DFT results

We ran harmonic transition-state theory on r2SCAN+rVV10//rev-vdW-DF2 on loss of one H atom from adsorbed HCN to the surface, forming CN* and H*, on Al-terminated RuAl(100) (remark: the same calculation in rev-vdW-DF2 missed its lab check on barriers; the saddle has no imaginary mode on a rigid slab) and found that its log10 k_fwd (s⁻¹) at 200 °C is 2.0, its log10 k_fwd (s⁻¹) at 300 °C is 4.1, its log10 k_fwd (s⁻¹) at 400 °C is 5.6, its log₁₀(k_−1/s⁻¹), reverse step, per site with θ = 1 for each reacting adsorbate, T = 300 °C is 4.6 and its log10 of the reactive sticking probability at 300 °C is -0.1.
We ran LC-ωPBE-D3(BJ)/SMD//B3LYP-D4 on the aqueous reaction HCl + Zn(OH)(OGa(OH)2(H2O))(H2O)2 → Ga(OH)3(H2O) + ZnCl(OH)(H2O)2 (undissociated molecules at 1 mol/L in pure water, no explicit solvent) (remark: checked against only a few measurements) and found that its ΔrG(25 °C) is -38.0 kJ mol⁻¹.
We ran LAK on r2SCAN geometries on a Zn atom (bonded to 4 O; 3.27 Å from the defect) at an O vacancy holding one H (charge +1; as H on metal; the missing O was bonded to 1 In and 2 Ga; nearest metals Ga at 2.0 Å, In at 2.0 Å, Ga at 2.4 Å, Ga at 3.5 Å and Zn at 3.5 Å) in amorphous In-Ga-Zn oxide (In:Ga:Zn = 2:3:1) (remark: such values missed their lab check; a learned potential made the glass) and found that its C_Q(⁶⁷Zn) is 15.7 MHz.
When an ordered monolayer of the phosphonic acid C8H19O3P (R-PO(OH)2 → RPO3* + H2, R = octyl) on bare (0001)-oriented ruthenium surface (4.54 molecules per square nanometre, with 2 in the computational cell) is calculated with rev-vdW-DF2 (remark: this kind of calculation missed its lab check; such changes were mostly too negative), the ΔWF upon coating is -1.22 eV.